Simulation summary

Task: estimate the rev-vdW-DF2 result for CF4 adsorbed on Rh(100).
Answer: longest intra-adsorbate F-C bond length 1.34 Å

Task: estimate the harmonic transition-state theory on RPBE//rev-vdW-DF2 result for the reaction Al(N(CH3)2)3* → Al(N(CH3)2)2* + N(CH3)2* on Al/Sc-terminated Al3Sc(111) precovered with 3.4 N(CH3)2 per nm² (2.03 nm² surface supercell) (remark: the layer rearranges into a higher form than its reference, and a lower one may exist; any barrier to entering the layer is left out; may be too fast, as any rise to the separated fragments isn't counted).
Answer: log₁₀ of the reaction probability per gas-surface collision at 300 °C, without blocking by the layer -31.9

Q: What does r2SCAN on HSE06 geometries give for a defect pair of a Si antisite on the N site and a Si antisite on the N site in β-Si3N4 (charge -1, spin 1/2, on the N site with 3 Si at a mean 1.73 Å and the N site with 3 Si at a mean 1.73 Å, about C1 symmetry, nucleus: Si with 4 Si at 2.17 to 2.25 Å, part of the defect, 3.31 Å from the atom with the most spin) (remark: this charge is never the stable one)?
A: The site spin magnetisation (Voronoi-cell integration) is 0.005 electrons.

Task: estimate the r2SCAN-D4//ωB97X-D3(BJ) result for the gas-phase dissociative electron attachment e⁻ + As(NH2)(OtBu)2 → As(OtBu)2 + NH2⁻ (remark: not checked against measurements).
Answer: thermochemical threshold E_th(0 K) 2.37 eV

Q: What does DFT (r2SCAN) give for a Ga atom (with a share of the trapped electrons; neighbours O at 1.93, 2.01, 2.01 and 2.08 Å; nearest metal Ga at 2.65 Å; 1.6 Å from the defect) at an O vacancy (charge 0; the missing O was bonded to 2 Ga and 2 Zn; nearest metals Ga at 1.5 Å, Ga at 1.6 Å, Zn at 2.5 Å, Zn at 2.8 Å and Zn at 3.3 Å) in amorphous indium gallium zinc oxide with an atomic ratio of In:Ga:Zn = 1:1:4 (remark: such values missed their lab check; a learned potential made the glass; includes a lasting rearrangement of the glass; the sign means little, as η is near 1)?
A: The C_Q (e²qQ/h) of ⁷¹Ga is -7.0 MHz and the electric-field-gradient (EFG) asymmetry η is 0.96.

Q: What does r2SCAN+rVV10 give for the band of the C-C stretch of CH bonded to two C and Hf (mixed with the bend of CH bonded to two C and Hf; the higher in wavenumber of 2 such; 4 modes per cell) at the reacting site after the step O-H* + HfCp2Cl2 → O-Hf(C5H5)2Cl* + HCl on α-cristobalite SiO2(101) surface with 4.9 single silanol groups per nm² (1.6 nm² supercell) (remark: such values missed their lab check in r2SCAN+rVV10; the product may have lower forms)?
A: The ω_harm (intensity-weighted mean) is 1395 cm^-1 and the ν̃_harm with H replaced by ²H is 1365 cm^-1.

Task: estimate the r2SCAN+rVV10 result for a C atom (in C2H6N; bonded to 3 H and N; one of 2 alike) of reacted Sn(NMe2)4 (split into C6H18N3Sn (on Cu) and C2H6N (on Cu)) on bare Cu(111) (coverage 0.67 per nm²) (remark: other products may be lower).
Answer: C-H bond distance 1.10 Å, C-N bond distance 1.46 Å and z coordinate relative to the highest non-hydrogen atom of the slab without adsorbate 2.6 Å

Q: What does ωB97X-D3(BJ) give for the gas-phase protolysis TaI5 + (CH3)3CNH2 → Ta((CH3)3CNH)I4 + HI?
A: The reaction entropy change ΔS at 298 K and a pressure of 1 bar is -21.0 J/(mol K) and the ΣZPE(products) − ΣZPE(reactants) is -15.2 kJ/mol.

Q: What does DFT (r2SCAN) give for V_O near the m-ZrO2(001)/a-SiO2 interface (within a-SiO2, 6.2 Å beyond interface 2, first shell of 2 Si) (remark: one site in one model; a metastable level in HSE06; includes a wider rearrangement of the stack; not converged with the cell's size; the same calculation in HSE06 missed its lab check)?
A: The trap energy above the monoclinic ZrO2 valence band, +2/+1 transition is 2.45 eV.

Task: estimate the harmonic transition-state theory on optB88-vdW//rev-vdW-DF2 result for the NiSi(010) surface step CH3CHCH(ad) → CH3CCH(ad) + H(ad) (Ni/Si-terminated, cell edges b < a < c) (remark: the same calculation in rev-vdW-DF2 missed its lab check on barriers).
Answer: log10(k_f/s⁻¹) at 200 °C 7.0, log10(k_f/s⁻¹) at 300 °C 8.1, log10(k_f/s⁻¹) at 400 °C 8.8 and log10 of the reverse rate coefficient in s⁻¹ per surface site at 300 °C, for unit coverages of the reacting species 5.8

Q: What does r2SCAN+rVV10 give for wurtzite-structure ZnS with 25% of its cation sites occupied by Cd (0 GPa, one Zn36Cd12S48 quasirandom supercell, spatially uniform +P to −P switching through P6_3/mmc) (remark: not checked against measurements)?
A: The polarisation switching barrier is 303.6 meV per formula unit, the E_reversed − E_initial (dopants fixed in place) is 0.3 meV per formula unit and the P_s along c (ΔP/2) is 61.1 μC/cm².

Q: What does RPBE give for an isolated Au adatom on Ir(111) under 3% biaxial tensile strain (remark: not checked against measurements)?
A: The minimum activation energy for surface diffusion by hopping is 0.153 eV.

Task: estimate the PBEsol on r2SCAN+rVV10 geometries result for perovskite CaTiO3 with 1 Na for Ca and 1 Ta for Ti in 8 formula units (one quasi-random cell, stress-free, space group P1, pseudocubic axes a ≤ b ≤ c) (remark: not checked against measurements).
Answer: site-averaged aa component of the Ti Born effective charge tensor 6.89 e, average Ti Born charge Z* parallel to b 6.81 e, mean Born effective charge Z*_cc of Ti 6.64 e, site-averaged aa component of the Ta Born effective charge tensor 7.75 e, average Ta Born charge Z* parallel to b 7.58 e and mean Born effective charge Z*_cc of Ta 7.75 e

Task: estimate the DFT (r2SCAN) result for a Ni interstitial in monoclinic HfO2 (total magnetization (μB): 1 for q = -1, 0 for q = -2) (remark: one charge is never the lowest (negative U); this method missed its lab check).
Answer: transition level ε(-/2-) measured from the VBM 4.12 eV and transition level ε(-/2-) measured down from the CBM 0.46 eV

Task: estimate the DLPNO-CCSD(T)/CBS//B3LYP-D4 plus ωB97M-V/SMD solvation result for the aqueous oxidation of the Si-H bond of Si(SiH3)3-H (a cluster model of silicon) by HO2⁻ (1 further explicit water, etchant at 1 mol/L, multistep oxidation) (remark: this method missed its lab check; in ωB97M-V/SMD it lies below a neighboring minimum, so is no barrier from that side; with so few waters the separated reactants lie too high, so the etchant seems too reactive).
Answer: first transition-state free energy referenced to the reactants at infinite separation (silicon–oxygen bond formation, 25 °C) 32.6 kJ/mol

Task: estimate the DFT (r2SCAN) result for an added Al atom (bonded to 1 O at 1.81 Å and 3 N at 1.84 to 1.93 Å; 0.3 Å outside the electrode's outer plane) at Al on Ta's site (0.3 Å outside the electrode's outer plane) in a stack of TaN(001)/m-HfO2(001)/TaN(001) MIM structure (remark: one small model of the interface; the stack has a lower, rebuilt form; includes a wider rearrangement of the stack).
Answer: Bader partial charge q of aluminum (ground state) 2.48 e